First-principles data

La5Ga4Al (P4/mmm)
functional: DFT (r2SCAN)
unscreened plasma energy of the conduction electrons: 3.48 eV
smallest principal Drude plasma energy ħω_p: 3.23 eV
lowest volume plasmon energy Ep: 12.45 eV
interband absorption onset energy: 0.40 eV
plasmonic quality factor −ε1/ε2 at 633 nm: 0.13
solar absorptance αs (opaque): 37 %